Relaxed structures from a DFT study of the etch step (*N)2SiF2 + H2O(g) → (*N)SiF2(OH) + *NH (H2O breaking the Si-N back bond; once the site has reacted with 1 HF; the site also has a dative bond to *NH2) on β-Si3N4(0001) with 6.0 F and 6.0 NH per nm²

They can include metastable forms, forms that only their symmetry keeps from distorting, and reference structures, such as a clean host or a free molecule. Many lattices were held, and may come from another functional. Learned potentials proposed many of the starting structures, and made any amorphous part.

A slab (10 F, 30 H, 60 N, 1 O and 45 Si atoms), relaxed in r2SCAN+rVV10 with the first 60 atoms held:
146
Lattice="13.1581 0 0 -6.5791 11.3953 0 0 0 22.5" pbc="T T F"
H 10.907 0.976 6
H 6.859 1.361 6
H 1.971 1.461 6
H 4.328 4.775 6
H 0.28 5.159 6
H 8.55 5.26 6
H -2.251 8.573 6
H 6.859 8.958 6
H 1.971 9.058 6
H 4.546 1.866 6.36
H -0.657 2.727 6.36
H 9.269 3.005 6.359
H -2.033 5.664 6.36
H 5.922 6.525 6.36
H 2.689 6.803 6.359
H 4.546 9.463 6.36
H -0.657 10.323 6.36
H -3.89 10.602 6.359
N 8.772 0 7.197
Si 10.487 0.212 7.197
Si 7.731 1.379 7.197
Si 1.52 2.207 7.197
N -0.203 2.392 7.197
N 4.609 2.426 7.197
N 8.752 2.779 7.197
N 2.193 3.798 7.197
Si 3.908 4.011 7.197
Si 1.152 5.177 7.197
Si 8.099 6.006 7.197
N -1.97 6.225 7.197
N 6.376 6.191 7.197
N 2.173 6.577 7.197
N -4.386 7.597 7.197
Si -2.672 7.809 7.197
Si 7.731 8.975 7.197
Si 1.52 9.804 7.197
N -0.203 9.989 7.197
N 4.609 10.023 7.197
N -4.406 10.375 7.197
N 4.386 0 8.649
N 10.985 1.02 8.649
N 1.97 1.372 8.649
N 6.783 1.406 8.649
Si 5.059 1.591 8.649
Si -1.152 2.42 8.649
Si 9.251 3.586 8.649
N -2.193 3.799 8.649
N 4.406 4.818 8.649
N 0.203 5.205 8.649
N 8.549 5.171 8.649
Si -1.52 5.389 8.649
Si 5.427 6.218 8.649
Si 2.672 7.384 8.649
N 4.386 7.597 8.649
N -2.173 8.617 8.649
N 1.97 8.969 8.649
N 6.782 9.003 8.649
Si 5.059 9.188 8.649
Si -1.152 10.017 8.649
Si -3.908 11.183 8.649
N 8.768 0.004 10.098
Si 10.485 0.2 10.086
Si 7.738 1.39 10.092
Si 1.503 2.212 10.095
N -0.222 2.392 10.096
N 4.634 2.422 10.109
N 8.757 2.797 10.105
N 2.197 3.799 10.142
Si 3.91 4.001 10.098
Si 1.161 5.182 10.103
Si 8.091 6.006 10.091
N -1.932 6.218 10.112
N 6.36 6.178 10.101
N 2.171 6.595 10.1
N -4.38 7.589 10.1
Si -2.663 7.797 10.094
Si 7.745 8.975 10.088
Si 1.51 9.812 10.087
N -0.216 9.982 10.103
N 4.622 10.014 10.1
N -4.387 10.371 10.099
N 10.945 1.023 11.525
N 2.043 1.356 11.452
N 6.795 1.377 11.544
N 4.346 4.849 11.547
N 8.581 5.198 11.532
N -2.206 8.627 11.538
N 2.004 9.005 11.527
N 6.8 8.963 11.531
Si 5.074 1.577 11.567
Si -1.167 2.405 11.559
Si 9.257 3.608 11.567
N 0.245 5.145 11.57
Si -1.479 5.387 11.581
Si 5.419 6.222 11.564
Si 2.667 7.412 11.556
Si 5.087 9.191 11.564
Si -1.15 9.995 11.574
Si -3.902 11.178 11.566
N -2.181 3.806 11.666
N 4.387 7.606 11.662
N -2.178 11.381 11.676
H 2.005 1.921 12.295
N 8.707 2.744 12.941
N 6.457 6.188 12.92
N -1.966 6.299 12.944
N 2.112 6.568 12.931
N -0.13 9.937 12.948
N 4.632 10.101 12.939
Si 10.472 0.226 12.976
Si 7.757 1.346 12.969
N -0.196 2.359 12.959
N 4.632 2.492 12.971
Si 3.953 4.065 13.019
Si 1.17 5.165 13.029
Si 8.14 6.031 12.971
Si -2.683 7.831 12.985
Si 7.732 8.957 12.982
Si 1.555 9.807 12.979
N -4.495 10.369 12.957
N -4.374 7.61 13.13
N 2.201 11.388 13.127
H 0.214 1.455 13.173
N 2.287 3.918 13.491
H 5.279 2.321 13.739
H -0.692 2.666 13.787
H 9.15 3.025 13.809
H -1.909 5.792 13.82
H 6.002 6.434 13.791
H 2.607 6.82 13.78
H 4.674 9.584 13.81
H -0.603 10.147 13.82
H -4.175 10.754 13.841
H 3.389 1.479 14.047
F 4.624 4.833 14.247
F 8.621 5.204 14.247
F 10.919 1.035 14.273
F 6.795 1.353 14.255
F 0.158 5.204 14.262
F -2.214 8.665 14.26
F 6.767 8.922 14.253
F 2.069 8.996 14.251
O 2.595 1.433 14.622
Si 2.082 2.947 14.906
F 0.629 2.85 15.503
F 2.937 3.583 16.074

A slab (10 F, 30 H, 60 N, 1 O and 45 Si atoms), relaxed in r2SCAN+rVV10 with the first 60 atoms held:
146
Lattice="13.1581 0 0 -6.5791 11.3953 0 0 0 22.5" pbc="T T F"
H 10.907 0.976 6
H 6.859 1.361 6
H 1.971 1.461 6
H 4.328 4.775 6
H 0.28 5.159 6
H 8.55 5.26 6
H -2.251 8.573 6
H 6.859 8.958 6
H 1.971 9.058 6
H 4.546 1.866 6.36
H -0.657 2.727 6.36
H 9.268 3.005 6.359
H -2.033 5.664 6.36
H 5.922 6.525 6.36
H 2.69 6.803 6.359
H 4.546 9.463 6.36
H -0.657 10.323 6.36
H -3.89 10.602 6.359
N 8.772 0 7.197
Si 10.487 0.212 7.197
Si 7.731 1.378 7.197
Si 1.52 2.207 7.197
N -0.203 2.392 7.197
N 4.609 2.426 7.197
N 8.752 2.779 7.197
N 2.193 3.798 7.197
Si 3.908 4.011 7.197
Si 1.152 5.177 7.197
Si 8.099 6.006 7.197
N -1.97 6.225 7.197
N 6.376 6.19 7.197
N 2.173 6.577 7.197
N -4.386 7.597 7.197
Si -2.672 7.809 7.197
Si 7.731 8.975 7.197
Si 1.52 9.804 7.197
N -0.203 9.989 7.197
N 4.609 10.023 7.197
N -4.406 10.375 7.197
N 4.386 0 8.649
N 10.985 1.02 8.649
N 1.97 1.372 8.649
N 6.782 1.406 8.649
Si 5.059 1.591 8.649
Si -1.152 2.42 8.649
Si 9.251 3.586 8.649
N -2.193 3.798 8.649
N 4.406 4.818 8.649
N 0.203 5.205 8.649
N 8.549 5.171 8.649
Si -1.52 5.39 8.649
Si 5.427 6.218 8.649
Si 2.672 7.384 8.649
N 4.386 7.597 8.649
N -2.173 8.617 8.649
N 1.97 8.969 8.649
N 6.782 9.003 8.649
Si 5.059 9.188 8.649
Si -1.152 10.017 8.649
Si -3.908 11.183 8.649
N 8.783 -0.001 10.096
Si 10.496 0.193 10.087
Si 7.743 1.378 10.084
N -0.228 2.405 10.102
N 4.627 2.422 10.095
N 8.755 2.787 10.096
Si 3.902 3.993 10.09
Si 1.165 5.16 10.089
Si 8.086 6.014 10.09
N -1.951 6.222 10.095
N 6.359 6.183 10.101
N 2.172 6.582 10.099
N -4.383 7.596 10.108
Si -2.666 7.805 10.091
Si 7.747 8.991 10.091
Si 1.507 9.813 10.086
N -0.215 9.988 10.098
N 4.631 10.012 10.107
N -4.387 10.385 10.095
Si 1.501 2.158 10.185
N 2.189 3.768 10.163
N 10.965 1.019 11.544
N 6.806 1.363 11.522
Si -1.233 2.439 11.493
N 4.349 4.84 11.527
N 0.217 5.144 11.543
N 8.542 5.187 11.533
Si 2.675 7.421 11.544
N -2.173 8.604 11.529
N 1.991 9.002 11.525
N 6.807 8.971 11.541
N 4.396 0.018 11.635
Si 5.094 1.595 11.554
Si 9.213 3.606 11.557
N 10.931 3.829 11.622
Si -1.51 5.407 11.557
Si 5.413 6.205 11.561
N 4.392 7.599 11.649
Si 5.093 9.182 11.571
Si -1.168 10.011 11.561
Si -3.907 11.193 11.581
N 1.851 1.321 11.66
N 4.71 2.539 12.92
N 8.699 2.731 12.932
N 6.419 6.145 12.944
N -1.968 6.294 12.936
N 2.113 6.594 12.929
N -0.15 9.958 12.939
N -4.256 10.146 12.884
N 4.583 10.067 12.938
Si 10.447 0.196 12.974
Si 7.723 1.347 12.974
N -0.312 2.506 13
Si 3.929 4.02 12.969
Si 1.177 5.206 12.961
Si 8.103 5.984 12.989
Si -2.703 7.829 12.976
Si 7.764 8.912 12.973
Si 1.532 9.808 12.976
N 2.184 11.387 13.119
N 8.772 7.538 13.15
N 2.21 3.826 13.266
Si 1.332 1.676 13.427
H -0.355 3.438 13.403
F 0.448 0.312 13.681
H 4.539 1.949 13.728
H -0.865 1.98 13.689
H 9.091 3.055 13.809
H -1.989 5.761 13.798
H 5.95 6.393 13.807
H 2.59 6.851 13.786
H 4.758 9.609 13.825
H -0.618 10.192 13.807
H -3.878 10.486 13.759
F 2.786 1.095 14.017
F 0.204 5.162 14.232
F 6.795 8.933 14.241
F 10.91 1.029 14.265
F 6.785 1.324 14.26
H 2.097 3.673 14.287
F 4.372 4.859 14.26
F 8.589 5.138 14.254
F -2.211 8.619 14.272
F 2.019 8.996 14.259
O 1.028 2.371 14.994
H 1.423 1.841 15.691

A slab (10 F, 30 H, 60 N, 1 O and 45 Si atoms), relaxed in r2SCAN+rVV10 with the first 60 atoms held:
146
Lattice="13.1581 0 0 -6.5791 11.3953 0 0 0 22.5" pbc="T T F"
H 10.907 0.976 6
H 6.859 1.361 6
H 1.971 1.461 6
H 4.328 4.775 6
H 0.28 5.159 6
H 8.55 5.26 6
H -2.251 8.573 6
H 6.859 8.958 6
H 1.971 9.058 6
H 4.546 1.866 6.36
H -0.657 2.727 6.36
H 9.269 3.005 6.359
H -2.033 5.664 6.36
H 5.922 6.525 6.36
H 2.689 6.803 6.359
H 4.546 9.463 6.36
H -0.657 10.323 6.36
H -3.89 10.602 6.359
N 8.772 0 7.197
Si 10.487 0.212 7.197
Si 7.731 1.379 7.197
Si 1.52 2.207 7.197
N -0.203 2.392 7.197
N 4.609 2.426 7.197
N 8.752 2.779 7.197
N 2.193 3.798 7.197
Si 3.908 4.011 7.197
Si 1.152 5.177 7.197
Si 8.099 6.006 7.197
N -1.97 6.225 7.197
N 6.376 6.191 7.197
N 2.173 6.577 7.197
N -4.386 7.597 7.197
Si -2.672 7.809 7.197
Si 7.731 8.975 7.197
Si 1.52 9.804 7.197
N -0.203 9.989 7.197
N 4.609 10.023 7.197
N -4.406 10.375 7.197
N 4.386 0 8.649
N 10.985 1.02 8.649
N 1.97 1.372 8.649
N 6.783 1.406 8.649
Si 5.059 1.591 8.649
Si -1.152 2.42 8.649
Si 9.251 3.586 8.649
N -2.193 3.799 8.649
N 4.406 4.818 8.649
N 0.203 5.205 8.649
N 8.549 5.171 8.649
Si -1.52 5.389 8.649
Si 5.427 6.218 8.649
Si 2.672 7.384 8.649
N 4.386 7.597 8.649
N -2.173 8.617 8.649
N 1.97 8.969 8.649
N 6.782 9.003 8.649
Si 5.059 9.188 8.649
Si -1.152 10.017 8.649
Si -3.908 11.183 8.649
N 8.771 0.002 10.096
Si 10.487 0.201 10.088
Si 7.739 1.387 10.091
Si 1.501 2.208 10.096
N -0.225 2.397 10.101
N 4.636 2.422 10.105
N 8.756 2.795 10.104
Si 3.913 3.998 10.102
Si 1.162 5.18 10.102
Si 8.09 6.007 10.09
N -1.934 6.218 10.109
N 6.36 6.18 10.101
N 2.173 6.592 10.099
N -4.381 7.59 10.103
Si -2.663 7.798 10.093
Si 7.745 8.978 10.089
Si 1.511 9.812 10.087
N -0.215 9.982 10.102
N 4.623 10.014 10.101
N -4.387 10.372 10.098
N 2.197 3.795 10.152
N 10.946 1.027 11.529
N 2.02 1.343 11.455
N 6.795 1.372 11.536
N 8.576 5.196 11.532
N -2.201 8.625 11.535
N 2.001 9.002 11.527
N 6.801 8.973 11.535
Si 5.077 1.586 11.569
Si -1.171 2.414 11.564
Si 9.247 3.604 11.569
N 4.359 4.836 11.553
N 0.239 5.149 11.567
Si -1.488 5.387 11.577
Si 5.42 6.216 11.566
Si 2.669 7.411 11.553
Si 5.085 9.191 11.565
Si -1.148 9.998 11.573
Si -3.895 11.176 11.565
N -2.192 3.809 11.668
N 4.389 7.604 11.663
N -2.174 11.386 11.684
H 2.156 1.945 12.259
N 4.611 2.503 12.943
N 8.693 2.742 12.942
N 6.458 6.191 12.922
N -1.973 6.299 12.941
N 2.119 6.556 12.925
N -0.131 9.931 12.948
N 4.62 10.101 12.939
Si 10.46 0.227 12.974
Si 7.731 1.35 12.976
N -0.211 2.394 12.98
Si 3.966 4.065 13.036
Si 1.171 5.159 13.017
Si 8.138 6.027 12.97
Si -2.686 7.833 12.98
Si 7.735 8.952 12.982
Si 1.554 9.809 12.977
N -4.462 10.343 12.952
H 0.297 1.525 13.117
N -4.375 7.604 13.137
N 2.191 11.392 13.125
N 2.284 3.92 13.505
H 4.723 2.001 13.817
H -0.774 2.543 13.811
H 9.115 3.039 13.815
H -1.998 5.763 13.8
H 5.999 6.432 13.792
H 2.641 6.787 13.765
H 4.656 9.582 13.809
H -0.597 10.18 13.813
H -4.012 10.625 13.816
F 4.579 4.911 14.244
F 8.629 5.2 14.246
F 2.07 8.993 14.248
F 10.91 1.033 14.276
F 6.77 1.329 14.252
F 0.149 5.249 14.259
F -2.222 8.67 14.257
F 6.769 8.925 14.253
F 1.996 1.36 14.481
Si 2.057 2.904 14.867
F 3.404 2.941 15.708
H 0.357 4.031 15.721
O 0.805 3.188 15.83

A slab (10 F, 30 H, 60 N, 1 O and 45 Si atoms), relaxed in r2SCAN+rVV10 with the first 60 atoms held:
146
Lattice="13.1581 0 0 -6.5791 11.3953 0 0 0 22.5" pbc="T T F"
H 10.907 0.976 6
H 6.859 1.361 6
H 1.971 1.461 6
H 4.328 4.775 6
H 0.28 5.159 6
H 8.55 5.26 6
H -2.251 8.573 6
H 6.859 8.958 6
H 1.971 9.058 6
H 4.546 1.866 6.36
H -0.657 2.727 6.36
H 9.269 3.005 6.359
H -2.033 5.664 6.36
H 5.922 6.525 6.36
H 2.689 6.803 6.359
H 4.546 9.463 6.36
H -0.657 10.323 6.36
H -3.89 10.602 6.359
N 8.772 0 7.197
Si 10.487 0.212 7.197
Si 7.731 1.379 7.197
Si 1.52 2.207 7.197
N -0.203 2.392 7.197
N 4.609 2.426 7.197
N 8.752 2.779 7.197
N 2.193 3.798 7.197
Si 3.908 4.011 7.197
Si 1.152 5.177 7.197
Si 8.099 6.006 7.197
N -1.97 6.225 7.197
N 6.376 6.191 7.197
N 2.173 6.577 7.197
N -4.386 7.597 7.197
Si -2.672 7.809 7.197
Si 7.731 8.975 7.197
Si 1.52 9.804 7.197
N -0.203 9.989 7.197
N 4.609 10.023 7.197
N -4.406 10.375 7.197
N 4.386 0 8.649
N 10.985 1.02 8.649
N 1.97 1.372 8.649
N 6.783 1.406 8.649
Si 5.059 1.591 8.649
Si -1.152 2.42 8.649
Si 9.251 3.586 8.649
N -2.193 3.799 8.649
N 4.406 4.818 8.649
N 0.203 5.205 8.649
N 8.549 5.171 8.649
Si -1.52 5.389 8.649
Si 5.427 6.218 8.649
Si 2.672 7.384 8.649
N 4.386 7.597 8.649
N -2.173 8.617 8.649
N 1.97 8.969 8.649
N 6.782 9.003 8.649
Si 5.059 9.188 8.649
Si -1.152 10.017 8.649
Si -3.908 11.183 8.649
N 8.771 0.003 10.098
Si 10.487 0.202 10.088
Si 7.738 1.388 10.091
Si 1.5 2.208 10.096
N -0.225 2.397 10.099
N 4.636 2.423 10.105
N 8.757 2.795 10.105
Si 3.911 3.998 10.101
Si 1.162 5.179 10.104
Si 8.09 6.006 10.091
N -1.934 6.218 10.11
N 6.36 6.179 10.101
N 2.173 6.593 10.099
N -4.381 7.59 10.105
Si -2.663 7.798 10.093
Si 7.746 8.978 10.088
Si 1.511 9.812 10.087
N -0.216 9.982 10.102
N 4.623 10.015 10.101
N -4.385 10.371 10.097
N 2.196 3.795 10.151
N 10.948 1.025 11.53
N 2.016 1.339 11.453
N 6.794 1.375 11.538
N 8.579 5.196 11.532
N -2.203 8.627 11.535
N 2.002 9.002 11.526
N 6.801 8.975 11.534
Si 5.075 1.588 11.57
Si -1.169 2.413 11.563
Si 9.25 3.605 11.569
N 4.356 4.837 11.552
N 0.241 5.148 11.569
Si -1.484 5.387 11.578
Si 5.42 6.216 11.565
Si 2.669 7.41 11.554
Si 5.085 9.191 11.564
Si -1.149 9.999 11.572
Si -3.896 11.176 11.564
N -2.189 3.808 11.667
N 4.389 7.604 11.662
N -2.175 11.388 11.688
H 2.118 1.935 12.267
N 4.61 2.51 12.944
N 8.697 2.742 12.943
N 6.46 6.193 12.919
N -1.969 6.301 12.942
N 2.123 6.558 12.926
N -0.13 9.93 12.947
N 4.619 10.1 12.938
Si 10.46 0.227 12.974
Si 7.732 1.352 12.977
N -0.211 2.384 12.98
Si 3.96 4.071 13.036
Si 1.161 5.17 13.03
Si 8.14 6.026 12.971
Si -2.685 7.831 12.979
Si 7.735 8.949 12.98
Si 1.555 9.81 12.976
N -4.462 10.342 12.952
N -4.374 7.604 13.137
N 2.191 11.394 13.127
H 0.235 1.489 13.155
N 2.278 3.923 13.508
H 4.706 2.003 13.817
H -0.759 2.619 13.801
H 9.131 3.032 13.812
H -1.927 5.787 13.814
H 5.999 6.426 13.791
H 2.639 6.793 13.768
H 4.643 9.575 13.805
H -0.597 10.175 13.813
H -3.988 10.604 13.808
F 4.575 4.929 14.233
F 10.913 1.029 14.279
F 6.771 1.331 14.255
F 0.146 5.245 14.256
F 8.62 5.2 14.25
F -2.223 8.672 14.258
F 6.772 8.926 14.254
F 2.069 8.998 14.25
F 2.044 1.357 14.469
Si 2.035 2.908 14.852
F 0.682 3.099 15.64
O 3.292 3.107 15.856
H 3.373 2.523 16.613

A slab (10 F, 30 H, 60 N, 1 O and 45 Si atoms), relaxed in r2SCAN+rVV10 with the first 60 atoms held:
146
Lattice="13.1581 0 0 -6.5791 11.3953 0 0 0 22.5" pbc="T T F"
H 10.907 0.976 6
H 6.859 1.361 6
H 1.971 1.461 6
H 4.328 4.775 6
H 0.28 5.159 6
H 8.55 5.26 6
H -2.251 8.573 6
H 6.859 8.958 6
H 1.971 9.058 6
H 4.546 1.866 6.36
H -0.657 2.727 6.36
H 9.269 3.005 6.359
H -2.033 5.664 6.36
H 5.922 6.525 6.36
H 2.689 6.803 6.359
H 4.546 9.463 6.36
H -0.657 10.323 6.36
H -3.89 10.602 6.359
N 8.772 0 7.197
Si 10.487 0.212 7.197
Si 7.731 1.379 7.197
Si 1.52 2.207 7.197
N -0.203 2.392 7.197
N 4.609 2.426 7.197
N 8.752 2.779 7.197
N 2.193 3.798 7.197
Si 3.908 4.011 7.197
Si 1.152 5.177 7.197
Si 8.099 6.006 7.197
N -1.97 6.225 7.197
N 6.376 6.191 7.197
N 2.173 6.577 7.197
N -4.386 7.597 7.197
Si -2.672 7.809 7.197
Si 7.731 8.975 7.197
Si 1.52 9.804 7.197
N -0.203 9.989 7.197
N 4.609 10.023 7.197
N -4.406 10.375 7.197
N 4.386 0 8.649
N 10.985 1.02 8.649
N 1.97 1.372 8.649
N 6.783 1.406 8.649
Si 5.059 1.591 8.649
Si -1.152 2.42 8.649
Si 9.251 3.586 8.649
N -2.193 3.799 8.649
N 4.406 4.818 8.649
N 0.203 5.205 8.649
N 8.549 5.171 8.649
Si -1.52 5.389 8.649
Si 5.427 6.218 8.649
Si 2.672 7.384 8.649
N 4.386 7.597 8.649
N -2.173 8.617 8.649
N 1.97 8.969 8.649
N 6.782 9.003 8.649
Si 5.059 9.188 8.649
Si -1.152 10.017 8.649
Si -3.908 11.183 8.649
Si 10.492 0.189 10.081
Si 7.747 1.372 10.084
Si 1.511 2.185 10.141
N -0.221 2.395 10.09
N 4.63 2.426 10.099
N 8.762 2.785 10.101
N 2.193 3.779 10.109
Si 3.905 4.002 10.088
Si 1.164 5.162 10.088
Si 8.088 6.016 10.088
N -1.942 6.224 10.106
N 6.362 6.19 10.099
N 2.162 6.587 10.101
N -4.382 7.599 10.101
Si -2.667 7.809 10.095
Si 7.745 8.992 10.092
Si 1.504 9.8 10.094
N -0.22 9.984 10.104
N 4.627 10.009 10.104
N -4.4 10.4 10.113
N 2.203 11.384 10.099
N 10.965 1.018 11.533
N 6.813 1.335 11.521
Si -1.211 2.429 11.488
N 4.335 4.868 11.511
N 0.222 5.105 11.544
N 8.567 5.196 11.531
N -2.213 8.639 11.536
N 1.982 8.983 11.54
N 6.791 8.951 11.53
N 1.913 1.376 11.614
Si 5.105 1.614 11.565
Si 9.226 3.606 11.565
Si -1.491 5.4 11.568
Si 5.413 6.213 11.56
Si 2.658 7.388 11.569
Si 5.082 9.176 11.564
Si -1.173 10.027 11.57
Si -3.919 11.211 11.605
N 4.389 0.031 11.662
N 10.953 3.815 11.656
N 4.377 7.6 11.672
N -0.203 2.366 12.947
N 4.835 2.638 12.908
N 8.699 2.727 12.935
N 6.433 6.149 12.934
N -1.948 6.309 12.939
N 2.102 6.518 12.943
N -0.157 9.954 12.949
N 4.623 10.096 12.936
Si 10.439 0.205 12.963
Si 7.726 1.341 12.972
Si 3.922 4.052 12.967
Si 1.192 5.096 12.972
Si 8.118 6.011 12.978
Si -2.692 7.834 12.982
Si 7.729 8.93 12.976
Si 1.523 9.799 12.982
N -4.472 10.312 12.954
N 8.775 7.58 13.132
N 2.186 11.378 13.129
N 2.235 3.749 13.171
Si 1.71 2.099 13.255
H -0.53 1.557 13.483
H -0.474 3.121 13.582
H 4.839 2.107 13.772
H 9.073 3.062 13.815
H -1.883 5.808 13.818
H 5.961 6.368 13.803
H 2.569 6.784 13.804
H 4.633 9.565 13.801
H -0.628 10.197 13.815
F 2.985 1.244 13.854
H -4.073 10.562 13.864
F 10.95 1.038 14.237
F 4.335 4.941 14.232
F 0.176 5.018 14.214
F 8.612 5.175 14.246
F 6.753 8.893 14.245
F 6.793 1.312 14.263
F -2.222 8.647 14.264
F 2.036 8.981 14.253
F 1.059 1.839 14.783
H 1.96 0.304 15.721
O -4.273 10.806 15.861
H -4.995 10.323 16.274
